{"formula": "LaCrP2O8", "sg": "P-3", "case": "neutral Cr-on-P antisite, 36-atom cell, from the pure elements", "xc": "optB88-vdW", "remark": "doubtful: it includes the strain energy of another functional's geometry", "formation energy [eV]": 1.3}
{"formula": "rutile VO2", "sg": "P42/mnm", "case": "Se substituting for O, 25% Se", "xc": "rev-vdW-DF2", "density of states within about 0.4 eV of the Fermi level [states/eV per atom]": 0.553, "spin polarisation near the Fermi level [%]": 71.90, "net spin moment of the cell [μB]": 2, "largest spin moment on one atom [μB]": 1.154}
{"formula": "Ag₃AsO₄ (silver arsenate)", "sg": "P-1, triclinic", "xc": "PBEsol", "lattice constant a [Å]": 4.967, "lattice constant b [Å]": 5.576, "lattice constant c [Å]": 9.583}
{"formula": "La2Y3", "sg": "R-3m", "case": "(11-20) surface, 3.6 Å film", "xc": "r²SCAN", "remark": "doubtful: the cells may differ in a second way, such as a distortion that only some of them made, so their differences needn't come from the stated change", "surface energy [J/m2]": 1.0}